DFT results

Pca2_1 ZrO₂:(La,Si) with 6.25% La and 3.12% Si on the cation sublattice and 1.56% charge-compensating V_O on the O sublattice, σ = 0, Zr₂₉La₂SiO₆₃ SQS (one configuration), monodomain, direction 1 = longest axis, direction 3 = +P defined from the fluorite structure by r2SCAN+rVV10 => e33 (clamped-ion) 0.55 C/m², internal-relaxation part of the piezoelectric stress coefficient e33 -2.04 C/m², clamped-ion elastic constant C33 420 GPa
gas-phase reaction MgEtCl → MgCl + Et by ωB97M-V//PBE0-D3(BJ) in PySCF (remark: not checked against measurements) => reaction enthalpy for bond cleavage at 298 K 244.5 kJ/mol
an O vacancy with added F near the interface of amorphous Al2O3 on amorphous InGaZnO4, 5.1 Å into the amorphous Al2O3 from interface 2 by r²SCAN (remark: one site in one model; shallow levels aren't counted) => lowest-formation-energy charge state across the whole amorphous InGaZnO₄ band gap 1 e
gaseous SnO(OH)2, name: dihydroxooxotin by ωB97M-V without VV10//ωB97X-D3(BJ) => magnitude of the dipole moment 3.53 D
gaseous Co(CO)3⁺, cation of: tricarbonylcobalt by ωB97M-V//ωB97X-D3(BJ) => ground state multiplicity M 3
gas-phase electron-impact dissociative ionization e + RuO₂I₂ → RuO₂I⁺ + I + 2e by B2GP-PLYP-D3(BJ)//ωB97X-D3(BJ) (remark: not checked against measurements; includes a large, rough spin-orbit shift; a ground state's spin is unsure) => thermochemical onset at 0 K 11.61 eV
interstitial hydrogen near the interface between amorphous HfO₂ and monolayer MoS₂, host a-HfO₂, depth from interface 2: 5.4 Å, bonded neighbors: 1 O at q = +1, 3 Hf at q = -1 by r2SCAN+rVV10 (remark: one site in one model; shallow levels aren't counted) => most stable charge state from VBM to CBM of ML MoS₂ 1 e
amorphous InGaZnO4 (cooled at 3 K/ps), O atom (bonded to 2 In and 1 Zn at 1.95 to 2.10 Å), defect-free, quenched sample 8 by r²SCAN (remark: such values missed their lab check; a learned potential made the glass; the sign means little, as η is near 1) => C_Q (e²qQ/h) of ¹⁷O 2.95 MHz, electric-field-gradient (EFG) asymmetry η 0.99
sapphire (alumina), selenium-for-oxygen substitution, total spin moment of 0 μB in the +4 charge state and 1 μB in the +3 charge state by r²SCAN (remark: it has rearranged away from the named sites; one charge is never the lowest (negative U); an unsure charge correction; such energies were too low in their lab check) => vertical photoluminescence energy for electron capture at charge +4 2.86 eV, vertical photoionisation energy for electron release from charge state +3 6.83 eV, vertical emission energy for radiative capture of a hole by the defect in charge state +3 0.32 eV, vertical valence-band-to-defect transition energy, initial charge +4 4.29 eV
decomposition of surface-bound CH₂CHCO to surface-bound CHCHCO and hydrogen adatom on Rh(111) by optB88-vdW//rev-vdW-DF2 (remark: not checked against measurements) => reaction energy at infinite separation of the adsorbed species 0.09 eV
anatase TiO2 (I41/amd), Ta on Ti's site by HSE => shortest Ta–O separation, defect charge +1 1.95 Å, distance of the Ta atom from the lattice site, charge +1 0.00 Å
amorphous oxide with a metal composition of In:Ga:Zn = 2:1:3, O atom (bonded to 2 In and 1 Zn; 3.51 Å from the defect) at interstitial H (charge +1; as a hydroxyl; nearest metals In at 2.3 Å, Zn at 2.5 Å, In at 2.6 Å, Zn at 3.0 Å and In at 3.1 Å) by r²SCAN (remark: not checked against measurements; a learned potential made the glass; without the cell's charged background, about 0.2 eV higher per unit of positive charge; with the core hole its sign may differ) => ΔEB(O 1s, initial state) with respect to the pristine-film O average -0.30 eV, O 1s BE shift (initial state only, same atom, defective minus pristine) 0.05 eV
RhCl(PF3)2 adsorbed on Si-terminated MnP-type RhSi(011) (axes b < a < c) by r2SCAN+rVV10//rev-vdW-DF2 (remark: the same calculation in rev-vdW-DF2 missed its lab check on binding energies) => ΔG_ads (harmonic approximation, 200 °C, 10 Pa) -2.72 eV, ΔG_ads (harmonic approximation, 300 °C, 10 Pa) -2.43 eV, ΔG_ads (harmonic approximation, 400 °C, 10 Pa) -2.16 eV
a single Ag adatom on bare AlN(10-10) by HSE06+D3(BJ)//r2SCAN+rVV10 (remark: the same calculation in r2SCAN+rVV10 missed its lab check on metal adatoms) => energy change on adsorbing an isolated atom on the surface (negative if bound) -1.564 eV
a 4-atom Ru cluster on monolayer WSe2, lowest form found, unreacted with the surface by r2SCAN+rVV10 (remark: this method missed its lab check; rests on an intact structure that is metastable against reacting with the surface) => energy to split into supported clusters of 2 and 2 atoms 3.58 eV
reaction Cu(acac)* + O* → Cu* + CH3C(O)2CHC(CH3)O* on Cu(111), acac: acetylacetonate by r2SCAN+rVV10//rev-vdW-DF2 (remark: this method puts whole depositions too far uphill) => reaction energy at infinite separation of the adsorbed species 0.79 eV